First-principles data

Interstitial Li in NaLi2CuBr4 in I-42m (in equilibrium with the phases into which the crystal would decompose) was studied in r2SCAN+rVV10 with HSE06 band edges (remark: further charges may be stable), where its energy of defect formation with the Fermi level at the gap centre equals 2.12 eV.

Sc on Mg's site in AgMg2AlSe4 in I-42m (in the growth that favours it most) was studied in r2SCAN+rVV10 with HSE06 band edges (remark: further charges may be stable), where its formation energy at the VBM for charge state +1 equals -0.36 eV, its formation energy at the VBM for charge state 0 equals 1.83 eV and its formation energy at the VBM for charge state -1 equals 5.02 eV.

A self-trapped electron in Sr6ZrO8 in Fm-3m was studied in r²SCAN (remark: no self-trapped carrier was found), where its trapping energy equals 0.00 eV.

The (110) surface of Ni2TiSn in Fm-3m (ending in Ni2TiSn over Ni2TiSn) was studied in r²SCAN, where its shift of the outer Ni atoms toward the vacuum, relative to the slab midplane equals -0.17 Å, its shift of the outer Ti atoms toward the vacuum, relative to the slab midplane equals -0.04 Å and its shift of the outer Sn atoms toward the vacuum, relative to the slab midplane equals 0.23 Å.

Within r²SCAN, the (011) surface of SrCa2Zn4 in Immm (ending in Zn over Sr) is found to have an E_vac − E_F of 3.18 eV.

Within r2SCAN+rVV10, the neutral v_In defect in InGa₂Sb₃ in Cc (In-rich) is found to have a defect formation enthalpy ΔH_f of 2.18 eV.

The Seᵢ defect in K₂AgAs₃Se₆ in P2₁/c was studied in r2SCAN+rVV10 with HSE06 band edges (remark: further charges may be stable), where its PL band width W(300 K) for hole capture by the -2 state equals 0.37 eV.

The (0001) surface plane of SrCa₂P₂ in P3̄m1 (Ca-terminated, with P beneath, from the bulk band edges) was studied in HSE06, where its ionization energy equals 3.12 eV.

Within DD-RSH-CAM, interstitial H in KNaTe in Pnma is found to have a (+/−) thermodynamic transition level above the valence band edge of 2.21 eV and a (+/−) thermodynamic transition level below the conduction band edge of 1.59 eV.

Within r2SCAN with HSE06 band edges, N on O's site in BiSc(BO3)2 in R-3 (in the growth that favours it most) is found to have a formation energy at the VBM for charge state +3 of 2.50 eV, a formation energy at the VBM for charge state +2 of 2.23 eV, a formation energy at the VBM for charge state +1 of 2.85 eV, a formation energy at the VBM for charge state 0 of 3.54 eV and a formation energy at the VBM for charge state -1 of 5.12 eV.

Within HSE06, the (0001) surface plane of Ba₃V₂O₈ in R3̄m (Ba-terminated, with 3 O beneath, from the bulk band edges) is found to have an ionization energy of 5.43 eV.

Within r2SCAN on a learned potential's paths, Y vacancy migration in Y₃C₄ in P4/mnc (path: the easiest) is found to have a migration energy of 1.56 eV.